{"compound": "GaLa₃N", "space_group": "Imma", "method": "r²SCAN+rVV10", "g(EF) [per eV per atom]": 0.47}
{"compound": "CoSrBaO₄", "space_group": "P2₁/m", "method": "r²SCAN+U shifted to the HSE06 gap", "threshold energy for direct absorption of 1 per micrometer [eV]": 3.32, "calculated absorption threshold measured from the band-gap energy [eV]": 0.03, "threshold energy for direct absorption of 10 per micrometer [eV]": 3.78, "coefficient of direct absorption for 589 nm light [per μm]": 0.00, "limiting efficiency of a 0.5-micrometre-thick solar cell based on the direct absorption spectrum [%]": 2.1}
{"compound": "Nb₂Sr₄O₉", "space_group": "P1", "method": "r2SCAN", "⟨q_Bader⟩(Sr) [e]": 1.61, "⟨q_Bader⟩(Nb) [e]": 2.82, "⟨q_Bader⟩(O) [e]": -1.34}
{"compound": "K2CeSi6O15", "space_group": "C2/c", "method": "r2SCAN", "number of electrons in occupied 3p states per K atom": 6.0, "barycentre of the filled part of the K 3p band referenced to the valence band edge Ev [eV]": -10.86, "number of electrons in occupied 5d states per Ce atom": 1.4, "barycentre of the filled part of the Ce 5d band referenced to the valence band edge Ev [eV]": -2.46, "number of electrons in occupied 4f states per Ce atom": 0.8, "barycentre of the filled part of the Ce 4f band referenced to the valence band edge Ev [eV]": -0.93}